Simulation summary

Within G0W0@r²SCAN, Sr3PbSeS3 (#129) (remark: or more) is found to have a mh* (G0W0, heaviest direction) of 50 m_0.